| Compound | Case | Theory | Remark | Result |
|---|---|---|---|---|
| wurtzite ZnO(0001) surface hydroxylated with 5.6 OH/nm² at bridging sites | reaction O-H* + Hf(NMe2)4 → O-Hf(NMe2)3* + HNMe2 (Hf(NMe2)4 = tetrakis(dimethylamido)hafnium) at a full inhibitor layer of aniline (bound by aniline + OH* → C6H6N* + H2O; 4.9 per nm²), less one molecule per cell,, in-plane cell area 1.44 nm², pressure of the gas 10 Pa | transition-state theory on r2SCAN+rVV10 | not checked against measurements; from a constrained structure, not a true saddle; its electronic state is in doubt; the final products' energy is unknown; the polar slab has an unscreened field; with estimated vibrations | log10 of the net rate per site in s⁻¹, ignoring competing reactions (150 °C) -44.5; log10 of the net rate per site in s⁻¹, ignoring competing reactions (250 °C) -37.4; log10 of the net rate per site in s⁻¹, ignoring competing reactions (350 °C) -32.6 |
| hydroxylated rutile SnO2(110), with 4.7 terminal OH and 4.7 bridging OH per nm² | reaction O-H* + Ru(EtCp)2 → O-Ru(EtCp)* + EtCpH (Ru(EtCp)2 = bis(ethylcyclopentadienyl)ruthenium) at a full inhibitor layer of (dimethylamino)trimethylsilane (bound by SiMe3(NMe2) + H* → SiC3H9* + C2H7N; 2.3 per nm²), less one molecule per cell,, 1.29 nm² cell, gas at 10 Pa | transition-state theory on r2SCAN+rVV10 | not checked against measurements; from a constrained structure, not a true saddle; sensitive to the slab's thickness; with estimated vibrations | log10 of the prefactor of the reaction from the adsorbed state in s⁻¹ (250 °C) 14.4; log10 of the reverse rate constant in s⁻¹ (250 °C) 4.2; log10 of the forward rate per site in s⁻¹, ignoring the reverse reaction (250 °C) -13.7 |
| clean Ru(0001) | reaction CCTBA → C12H9Co2O6* + H* (by C-H scission; CCTBA = dicobalt hexacarbonyl tert-butylacetylene) at a full inhibitor layer of aniline (bound by aniline → C6H6N* + ½ H2; 1.9 per nm²), less one molecule per cell,, in-plane cell area 1.57 nm², pressure of the gas 10 Pa | transition-state theory on rev-vdW-DF2//r2SCAN+rVV10 | not checked against measurements; with estimated vibrations | log10 of the net rate per site in s⁻¹, ignoring competing reactions (150 °C) 4.1; log10 of the net rate per site in s⁻¹, ignoring competing reactions (250 °C) 4.1; log10 of the net rate per site in s⁻¹, ignoring competing reactions (350 °C) 4.0 |
| bare (100) face of TiN | reaction [C5H4N]* + Mo(CO)6 → [C5H4N]Mo(CO)5* + CO at a full inhibitor layer of pyridine (bound by pyridine → C5H4N* + ½ H2; 4.5 per nm²), less one molecule per cell,, in-plane cell area 1.78 nm², pressure of the gas 10 Pa | transition-state theory on rev-vdW-DF2//r2SCAN+rVV10 | not checked against measurements; from a constrained structure, not a true saddle; its electronic state is in doubt; with estimated vibrations | log10 of the rate constant of the reaction from the adsorbed state in s⁻¹ (250 °C) -30.0 |